First-principles data

ZrVSiGe (space group Pmm2, #25), +1.2% biaxial strain in the (001) plane
functional: DFT-PBEsol
remark: doubtful
shortest distance from Ge to its first shell of neighbours: 2.670 Å

SnGeSi4O12 (space group C2, #5)
functional: DFT-PBEsol
shortest distance from Ge to its first shell of neighbours: 1.741 Å
longest distance from Ge to its first shell of neighbours: 1.741 Å

ordered Li2Mg0.5Zn0.5Si0.5Ge0.5O4 (space group Pm, #6)
functional: DFT-PBEsol
shortest distance from Ge to its first shell of neighbours: 1.762 Å
longest distance from Ge to its first shell of neighbours: 1.775 Å

ordered GeS0.5Te0.5 (space group Pm, #6)
functional: DFT-PBE
shortest distance from Ge to its first shell of neighbours: 2.436 Å
longest distance from Ge to its first shell of neighbours: 2.546 Å

ordered Si0.5Ge0.5 (space group Cm, #8)
functional: DFT-PBE
shortest distance from Ge to its first shell of neighbours: 2.387 Å
longest distance from Ge to its first shell of neighbours: 2.508 Å

thortveitite-type indium germanate
functional: DFT-PBE
shortest distance from Ge to its first shell of neighbours: 1.744 Å
longest distance from Ge to its first shell of neighbours: 1.780 Å

GeSi2O6 (space group C222, #21), +1% biaxial strain in the (100) plane
functional: DFT-PBEsol
remark: doubtful
shortest distance from Ge to its first shell of neighbours: 1.752 Å
longest distance from Ge to its first shell of neighbours: 1.752 Å

Ge2SiN4 (space group Cc, #9)
functional: DFT-PBEsol
shortest distance from Ge to its first shell of neighbours: 1.822 Å
longest distance from Ge to its first shell of neighbours: 1.875 Å